bare amorphous HfO2, surface Hf atom (bonded to 5 O, and to O of the adsorbate; 1.8 Å below the adsorbate-free surface's top heavy atom) beside reacted acetylacetone (enol) (split into C5H7O2 (on Hf) and H (on O)), coverage 0.84 per nm² / r2SCAN+rVV10 (remark: one small patch, and a learned potential made the glass; other products may be lower) / length of the shortest hafnium–oxygen bond 2.04 Å / maximum Hf–O bond length 2.14 Å / bond length between surface Hf and adsorbate O 2.10 Å